## Zr3ZnAl2 in P4/mmm
r²SCAN results
energy of formation: -0.42 eV/atom